Within r²SCAN, Ag3Cu5 in Cmmm is found to have a density of 9.721 g/cm³, a mean distance to the nearest neighbour of 2.643 Å, a lattice constant a of 7.556 Å, a lattice constant b of 7.699 Å, a lattice constant c of 3.767 Å and a mean distance from Ag to its 12 nearest neighbours of 2.695 Å. Within r²SCAN, rhombohedral In₂NAs in R3m is found to have a density of 6.149 g/cm³, a mean distance to the nearest neighbour of 2.297 Å, a lattice constant a of 3.888 Å, a lattice constant c of 19.72 Å and a mean distance from the N site to its 4 nearest neighbours of 2.277 Å. Within r²SCAN, orthorhombic ordered HgS₀.₂₅Se₀.₂₅Te₀.₅ in Amm2 is found to have a density of 7.695 g/cm³, a mean distance to the nearest neighbour of 2.677 Å, a lattice constant a of 4.477 Å, a lattice constant b of 8.964 Å, a lattice constant c of 12.57 Å and a mean distance from the Hg site to its 4 nearest neighbours of 2.739 Å. SrAl2Se4 in I422 was studied in r²SCAN, where its density equals 4.011 g/cm³, its mean distance to the nearest neighbour equals 2.526 Å, its lattice constant a equals 7.831 Å, its lattice constant c equals 6.176 Å and its mean distance from the Sr site to its 8 nearest neighbours equals 3.305 Å. tetragonal barium yttrium zinc selenide (BaY₂ZnSe₅) in I4/mcm was studied in HSE06, where its density equals 5.663 g/cm³, its mean distance to the nearest neighbour equals 2.693 Å, its lattice constant a equals 8.022 Å, its lattice constant c equals 14.13 Å and its mean distance from the Y site to its 8 nearest neighbours equals 3.006 Å. Within r²SCAN, orthorhombic ordered Cd₀.₅Mg₀.₅S₀.₂₅Te₀.₇₅ in Amm2 is found to have a density of 4.520 g/cm³, a mean distance to the nearest neighbour of 2.661 Å, a lattice constant a of 4.465 Å, a lattice constant b of 8.976 Å, a lattice constant c of 12.62 Å and a mean distance from Te to its 4 nearest neighbours of 2.797 Å. Within HSE06, Na2GeBr3Cl in Amm2 is found to have a density of 3.170 g/cm³, a mean distance to the nearest neighbour of 2.793 Å, a lattice constant a of 4.110 Å, a lattice constant b of 11.65 Å, a lattice constant c of 8.617 Å and a mean distance from Br to its 4 nearest neighbours of 2.936 Å. orthorhombic indium aluminum arsenide (In₂AlAs₃) in C222₁ was studied in r²SCAN, where its density equals 5.043 g/cm³, its mean distance to the nearest neighbour equals 2.524 Å, its lattice constant a equals 5.964 Å, its lattice constant b equals 17.85 Å, its lattice constant c equals 5.957 Å and its mean distance from the As site to its 4 nearest neighbours equals 2.582 Å. Within r²SCAN, orthorhombic intermetallic TiWRhAl₃ in Amm2 is found to have a density of 7.757 g/cm³, a mean distance to the nearest neighbour of 2.621 Å, a lattice constant a of 4.206 Å, a lattice constant b of 3.448 Å, a lattice constant c of 12.27 Å and a mean distance from the Rh site to its 12 nearest neighbours of 2.763 Å. Experiment gives Zn2GeO4 (R-3) a density of 4.823 g/cm³. Zn2GeO4 in Cmmm was studied in HSE06, where its density equals 6.056 g/cm³, its mean distance to the nearest neighbour equals 1.887 Å, its lattice constant a equals 5.472 Å, its lattice constant b equals 8.791 Å, its lattice constant c equals 3.048 Å and its mean distance from the Ge site to its 6 nearest neighbours equals 1.935 Å. Within HSE06+D3, Cu2C4N2H4IBr in P1 is found to have a density of 3.308 g/cm³, a mean distance to the nearest neighbour of 1.468 Å, a lattice constant a of 4.061 Å, a lattice constant b of 7.058 Å, a lattice constant c of 7.993 Å and a mean distance from Br to its 3 nearest neighbours of 2.513 Å. Within r²SCAN, Pt4Mg3In5 in P-43m is found to have a density of 9.293 g/cm³, a mean distance to the nearest neighbour of 2.746 Å, a lattice constant a of 6.342 Å, a mean distance from In to its 4 nearest neighbours of 2.746 Å and a mean distance from Mg to its 4 nearest neighbours of 2.746 Å. Within r²SCAN, rhombohedral MgGa₂GeO₆ in R3 is found to have a density of 5.725 g/cm³, a mean distance to the nearest neighbour of 1.907 Å, a lattice constant a of 4.976 Å, a lattice constant c of 13.49 Å and a mean distance from the Ge site to its 6 nearest neighbours of 1.906 Å. Within r²SCAN, tetragonal intermetallic NbMoAg₂Al₄ in P-4m2 is found to have a density of 6.649 g/cm³, a mean distance to the nearest neighbour of 2.651 Å, a lattice constant a of 3.750 Å, a lattice constant c of 9.104 Å and a mean distance from the Ag site to its 12 nearest neighbours of 2.850 Å. Within r²SCAN, orthorhombic Cd₃SnS₂Se₂ in Cmmm is found to have a density of 6.210 g/cm³, a mean distance to the nearest neighbour of 2.791 Å, a lattice constant a of 8.018 Å, a lattice constant b of 11.24 Å, a lattice constant c of 4.025 Å and a mean distance from the Cd site to its 6 nearest neighbours of 2.812 Å. orthorhombic ordered LiBa₀.₅Sr₀.₅P in Imm2 was studied in PBEsol, where its density equals 3.592 g/cm³, its mean distance to the nearest neighbour equals 2.763 Å, its lattice constant a equals 4.410 Å, its lattice constant b equals 16.48 Å, its lattice constant c equals 7.653 Å and its mean distance from Ba to its 12 nearest neighbours equals 3.290 Å. rhombohedral gold indium antimonide (AuInSb) in R-3m was studied in PBEsol, where its density equals 9.795 g/cm³, its mean distance to the nearest neighbour equals 2.821 Å, its lattice constant a equals 4.722 Å, its lattice constant c equals 22.84 Å and its mean distance from the Sb site to its 4 nearest neighbours equals 2.901 Å. When Sc2Te3 (phase not stated) is measured, the density is 5.29 g/cm³. Within r²SCAN, rhombohedral scandium telluride (Sc₂Te₃) in R-3c is found to have a density of 5.128 g/cm³, a mean distance to the nearest neighbour of 2.914 Å, a lattice constant a of 7.278 Å, a lattice constant c of 20.02 Å and a mean distance from the Te site to its 4 nearest neighbours of 2.929 Å. La4Pd3PtBi4 in P-43m was studied in PBEsol, where its density equals 9.849 g/cm³, its mean distance to the nearest neighbour equals 2.960 Å, its lattice constant a equals 6.849 Å and its mean distance from the La site to its 4 nearest neighbours equals 2.966 Å. hexagonal intermetallic Ti₃Co₂In₃ in P-62m was studied in r²SCAN, where its density equals 7.666 g/cm³, its mean distance to the nearest neighbour equals 2.654 Å, its lattice constant a equals 7.055 Å, its lattice constant c equals 3.045 Å and its mean distance from the Ti site to its 12 nearest neighbours equals 2.847 Å. Within r2SCAN+rVV10, rhombohedral lead zinc selenide (PbZnSe₂) in R3m is found to have a density of 6.675 g/cm³, a mean distance to the nearest neighbour of 2.563 Å, a lattice constant a of 4.040 Å, a lattice constant c of 22.73 Å and a mean distance from the Zn site to its 3 nearest neighbours of 2.472 Å. tetragonal intermetallic TaPt₂Cu in I4/mmm was studied in r²SCAN, where its density equals 17.84 g/cm³, its mean distance to the nearest neighbour equals 2.747 Å, its lattice constant a equals 3.915 Å, its lattice constant c equals 7.708 Å and its mean distance from the Ta site to its 12 nearest neighbours equals 2.754 Å. Within r²SCAN, Rh2Fe3 in I4/mmm is found to have a density of 9.465 g/cm³, a mean distance to the nearest neighbour of 2.554 Å, a lattice constant a of 2.953 Å, a lattice constant c of 15.02 Å and a mean distance from the Fe site to its 12 nearest neighbours of 2.693 Å. Within r²SCAN, cubic LiTeF₆ in Fm-3m is found to have a density of 3.300 g/cm³, a mean distance to the nearest neighbour of 1.962 Å and a lattice constant a of 7.938 Å.